{"formula": "monoclinic lithium sulfate", "xc": "GW (G₀W₀@r2SCAN)", "theoretical smallest direct gap [eV]": 10.27, "Z_VBM": 0.82, "quasiparticle weight at the conduction band minimum": 0.89}
{"formula": "C8H12Br2Se", "sg": "C2/c", "xc": "DFT-HSE06", "theoretical smallest direct gap [eV]": 3.52, "theoretical SOC-corrected band gap [eV]": 3.52}
{"formula": "MnCaAs2O7", "sg": "P2_1/c, monoclinic", "xc": "DFT-HSE06", "theoretical smallest direct gap [eV]": 3.60}
{"formula": "lithium chromate(V)", "sg": "P2_12_12_1, orthorhombic", "xc": "DFT-HSE06", "theoretical smallest direct gap [eV]": 2.44}